{"formula": "Li2In4Bi2Se3S", "sg": "C2", "xc": "LDA", "remark": "doubtful: it includes the strain energy of another functional's geometry", "energy of mixing from LiIn2BiSe2 and LiIn2BiS2 in the I-4m2 structure [meV/atom]": 0.065}
{"formula": "LiIn2BiSeS", "sg": "Imm2", "xc": "LDA", "remark": "doubtful: it includes the strain energy of another functional's geometry", "energy of mixing from LiIn2BiSe2 and LiIn2BiS2 in the I-4m2 structure [meV/atom]": 1.805}